crystal	symmetry	case	method	remark	result
MoN2W	P6_3/mmc	-	r2SCAN	-	electronic DOS in a window of about ±0.2 eV centered on the Fermi energy 0.334 states/eV per atom
CN2V2W	Amm2	biaxial ε_∥ = +4.5%, (001) plane	PBEsol	doubtful	electronic DOS in a window of about ±0.2 eV centered on the Fermi energy 0.108 states/eV per atom
platinum monogermanide	R-3m	at the lattice parameters of SnGe	PBE	-	electronic DOS in a window of about ±0.2 eV centered on the Fermi energy 1.346 states/eV per atom
NbTaW2	F-43m	-	r2SCAN	-	electronic DOS in a window of about ±0.2 eV centered on the Fermi energy 0.694 states/eV per atom; average Fermi velocity 6.848 10⁵ m/s
CoRu2	C2/c	-	TPSS	-	electronic DOS in a window of about ±0.2 eV centered on the Fermi energy 1.052 states/eV per atom
MgSb2Si	R-3m	-	WC	-	electronic DOS in a window of about ±0.2 eV centered on the Fermi energy 0.552 states/eV per atom; average Fermi velocity 6.947 10⁵ m/s
N2NbTa	P-6m2	biaxial ε_∥ = +1.2%, (10-10) plane	WC	-	electronic DOS in a window of about ±0.2 eV centered on the Fermi energy 0.188 states/eV per atom; average Fermi velocity 4.338 10⁵ m/s
CdNiO3Zn	Imm2	-	PBE	-	electronic DOS in a window of about ±0.2 eV centered on the Fermi energy 0.241 states/eV per atom; spin polarisation near the Fermi level -90.46 %; largest local magnetic moment (spin contribution) 1.536 μ_B
tungsten phosphide	P-6m2	at p = 10 GPa	LDA	-	electronic DOS in a window of about ±0.2 eV centered on the Fermi energy 0.368 states/eV per atom; average Fermi velocity 7.009 10⁵ m/s
Au3Sn	Fm-3m	-	WC	-	electronic DOS in a window of about ±0.2 eV centered on the Fermi energy 0.198 states/eV per atom
C3Hf2Zr	P-3m1	at the lattice parameters of Hf2TiC3	PBE	-	electronic DOS in a window of about ±0.2 eV centered on the Fermi energy 0.135 states/eV per atom
Co4GeP	P-6m2	-	RPBE	-	electronic DOS in a window of about ±0.2 eV centered on the Fermi energy 0.890 states/eV per atom